Calculations on Hf3TaGaC3 (R3m, #160) with DFT-r2SCAN yield an average volume per atom of 14 Å³/atom.

Calculations on CuNbO3 (C2/m, #12) with r²SCAN+rVV10 (remark: or more) yield a heaviest principal electron mass of 50 m0.

With DFT-r2SCAN, we obtain for Na2NiAl10O17 (R3m, #160) a calculated band gap of 1.9 eV.

With r²SCAN+rVV10, we obtain for Sr20Ag33 (Cm) a mean surface energy of the equilibrium morphology of 0.67 J/m², a fraction of the Wulff shape covered by the predominant {hkl} family of 28 %, a flatness of the Wulff construction of 1.78, an elongation of the equilibrium crystal habit of 1.08 and a formation energy E_f of 5 nm NPs of -0.079 eV per atom.

Calculations on Li2SrGeS4 (I-42m) with DFT-HSE06 yield a ΔEf of -1.4 eV per atom.

Calculations on the (100) Np4CN3 surface (Pm-3m, #221) (slab: large) with the study of adsorption in BEEF-vdW (on RPBE's structures) yield a σ_BEEF-vdW(ΔE_ads(H)) of 0.22 eV, a σ_BEEF-vdW(ΔE_ads(N)) of 0.16 eV and a σ_BEEF-vdW(ΔE_ads(H) − ΔE_ads(N)) of 0.16 eV.

With DFT-PBEsol, we obtain for Ir3PtP2 (I41md, #109) a ΔEf of -0.4 eV per atom.

Calculations on KTi3Mo10S26 (P63/m, #176) with DFT-r2SCAN (remark: the magnetic order is undecided) yield a magnetic moment per atom of 0.0 μB per atom.

With DFT-r2SCAN, we obtain for NbRh4Ga3 (P4/mmm, #123) an average volume per atom of 14 Å³/atom.

With r²SCAN+rVV10, we obtain for Ba2Sr2ZrW3O6N6 (R-3m, #166) a magnetic moment per atom of 0.0 μB per atom.

With r²SCAN+rVV10, we obtain for Zn2NiRe2TeO14 (P-31c, #163) a shear modulus of 36 GPa and a modulus of elasticity of 92 GPa.

With DFT-r2SCAN, we obtain for the (011) surface of LaYCu4 (Immm) a γ_surf of 1.1 J/m².

With r²SCAN+U, we obtain for CsCe12O24 (P2/m, #10) a ΔEf of -3.7 eV per atom.

Calculations on Y3SnSe2 (P-3m1, #164) with DFT-r2SCAN yield a volumetric mass density of 5.73 g/cm³, a cohesive energy per atom of 5.07 eV per atom and a density of states at the Fermi level of 0.341 per eV per atom.

Calculations on the (101) K2TaVN4 surface (Pbca, #61) with DFT-r2SCAN yield a γ_surf of 1.6 J/m².

Calculations on CuNiVO4 (Imma, #74) with r²SCAN+U yield an average volume per atom of 10 Å³/atom.